Simulation summary

the NH₃-aided aqueous reaction of water with the AlN model cluster Al(OH)₂(H₂O)-NHAl(OH)₂(H₂O) that breaks the Al–N bond (reactants plus 3 explicit H2O, etchant conc. 1 M, hydrolysis route) was studied in ωB97M-V/SMD//B3LYP-D4 (remark: this method missed its lab check; the metal has fewer neighbors than in many solids, so may react far more easily than its film; the metal may hold too few waters; ωB97M-V's barriers on metals are below measured ones; forms with a further bridge, which can be much lower, were left out), where its ΔG‡ component at 25 °C from the electronic energy in vacuum equals 53.0 kJ mol⁻¹, its solvation part of ΔG_act (continuum model, T = 25 °C) equals 9.7 kJ mol⁻¹, its zero-point component ΔE_ZPE of the Gibbs activation energy at 25 °C equals -10.1 kJ mol⁻¹, its ΔH_therm contribution to ΔG‡(25 °C) equals -1.5 kJ mol⁻¹ and its entropy correction (-TΔS) to the Gibbs activation energy at 25 °C equals 1.7 kJ mol⁻¹.

Within ωB97M-V/SMD//B3LYP-D4, aqueous-phase rupture of the Si–O linkage by H₃PO₄ in zirconium silicate modeled as the cluster Si(OH)₃-OZr(OH)₃ (3 additional explicit H₂O, etchant at 1 mol L⁻¹, associative reaction path) (remark: this method missed its lab check; the metal has fewer neighbors than in many solids, so may react far more easily than its film; the metal may hold too few waters; forms with a further bridge, which can be much lower, were left out) is found to have a ΔG‡ component at 25 °C from the electronic energy in vacuum of 87.5 kJ mol⁻¹, a solvation part of ΔG_act (continuum model, T = 25 °C) of -20.1 kJ mol⁻¹, a zero-point component ΔE_ZPE of the Gibbs activation energy at 25 °C of -2.7 kJ mol⁻¹, a ΔH_therm contribution to ΔG‡(25 °C) of -2.8 kJ mol⁻¹ and an entropy correction (-TΔS) to the Gibbs activation energy at 25 °C of 6.9 kJ mol⁻¹.

the aqueous cleavage of the Si-O bond of Si(OH)2F-OSiH3 (a cluster model of SiO2) by H2O2 (keeping its O-O bond) (3 further explicit waters, etchant at 1 mol/L, associative path) was studied in ωB97M-V/SMD//B3LYP-D4 (remark: this method missed its lab check), where its ΔG‡ component at 25 °C from the electronic energy in vacuum equals -1.5 kJ mol⁻¹, its solvation part of ΔG_act (continuum model, T = 25 °C) equals 12.8 kJ mol⁻¹, its zero-point component ΔE_ZPE of the Gibbs activation energy at 25 °C equals 4.7 kJ mol⁻¹, its ΔH_therm contribution to ΔG‡(25 °C) equals -6.9 kJ mol⁻¹ and its entropy correction (-TΔS) to the Gibbs activation energy at 25 °C equals 68.5 kJ mol⁻¹.

the aqueous cleavage of the Si-H bond of Si(SiH3)(NH2)(OH)-H (a cluster model of silicon with nitrogen) by HF (3 additional explicit H₂O, etchant at 1 mol L⁻¹, associative reaction path) was studied in ωB97M-V/SMD//B3LYP-D4 (remark: this method missed its lab check; probably overstates the barrier, as another protonated group would leave first), where its ΔG‡ component at 25 °C from the electronic energy in vacuum equals 117.9 kJ mol⁻¹, its solvation part of ΔG_act (continuum model, T = 25 °C) equals -13.6 kJ mol⁻¹, its zero-point component ΔE_ZPE of the Gibbs activation energy at 25 °C equals -13.7 kJ mol⁻¹, its ΔH_therm contribution to ΔG‡(25 °C) equals -4.9 kJ mol⁻¹ and its entropy correction (-TΔS) to the Gibbs activation energy at 25 °C equals 11.9 kJ mol⁻¹.

Within ωB97M-V/SMD//B3LYP-D4, the aqueous cleavage of the Si-N bond of Si(NH2)2(OH)-NHSiH3 (a cluster model of silicon nitride) by water (helped by acetic acid) (3 additional explicit H₂O, etchant at 1 mol L⁻¹, associative reaction path) (remark: this method missed its lab check; probably overstates the barrier, as another protonated group would leave first; ωB97M-V's Si-N barriers are far below those from measured etch rates) is found to have a ΔG‡ component at 25 °C from the electronic energy in vacuum of 22.8 kJ mol⁻¹, a solvation part of ΔG_act (continuum model, T = 25 °C) of 27.0 kJ mol⁻¹, a zero-point component ΔE_ZPE of the Gibbs activation energy at 25 °C of -12.0 kJ mol⁻¹, a ΔH_therm contribution to ΔG‡(25 °C) of -3.5 kJ mol⁻¹ and an entropy correction (-TΔS) to the Gibbs activation energy at 25 °C of 8.4 kJ mol⁻¹.

Within ωB97M-V/SMD//B3LYP-D4, Ge–O bond cleavage in Ge(OH)₃-OGe(OH)₃ (a cluster model of GeO₂) by H₂SO₄ in aqueous solution (reactants plus 3 explicit H2O, preformed etchant complex conc. 1 M, associative mechanism) (remark: this method missed its lab check) is found to have a ΔG‡ component at 25 °C from the electronic energy in vacuum of -124.7 kJ mol⁻¹, a solvation part of ΔG_act (continuum model, T = 25 °C) of 72.7 kJ mol⁻¹, a zero-point component ΔE_ZPE of the Gibbs activation energy at 25 °C of 19.7 kJ mol⁻¹, a ΔH_therm contribution to ΔG‡(25 °C) of -5.1 kJ mol⁻¹ and an entropy correction (-TΔS) to the Gibbs activation energy at 25 °C of 71.5 kJ mol⁻¹.

the aqueous oxidation of the Si-H bond of Si(SiH3)(NH2)(OH)-H (a cluster model of silicon with nitrogen) by HO2⁻ (3 more waters included explicitly, 1 mol dm⁻³ etchant, oxidation proceeds stepwise) was studied in ωB97M-V/SMD//B3LYP-D4 (remark: this method missed its lab check; probably overstates the barrier, as another protonated group would leave first; probably too high, as this functional overestimates saddles with a long O-O bond), where its ΔG‡ component at 25 °C from the electronic energy in vacuum equals 17.3 kJ mol⁻¹, its solvation part of ΔG_act (continuum model, T = 25 °C) equals 44.3 kJ mol⁻¹, its zero-point component ΔE_ZPE of the Gibbs activation energy at 25 °C equals -7.7 kJ mol⁻¹, its ΔH_therm contribution to ΔG‡(25 °C) equals -2.7 kJ mol⁻¹ and its entropy correction (-TΔS) to the Gibbs activation energy at 25 °C equals 7.2 kJ mol⁻¹.

the aqueous oxidation of the Si-Ge bond of SiH2(GeH3)-GeH3 (a cluster model of SiGe) by H2O2 with NH3 (3 further explicit waters, etchant at 1 mol/L, its parts already together, multistep oxidation) was studied in ωB97M-V/SMD//B3LYP-D4 (remark: this method missed its lab check; ωB97M-V's barriers for Ge and SiGe are far above those from measured etch rates), where its ΔG‡ component at 25 °C from the electronic energy in vacuum equals 82.1 kJ mol⁻¹, its solvation part of ΔG_act (continuum model, T = 25 °C) equals -57.8 kJ mol⁻¹, its zero-point component ΔE_ZPE of the Gibbs activation energy at 25 °C equals 8.7 kJ mol⁻¹, its ΔH_therm contribution to ΔG‡(25 °C) equals -1.3 kJ mol⁻¹ and its entropy correction (-TΔS) to the Gibbs activation energy at 25 °C equals 59.0 kJ mol⁻¹.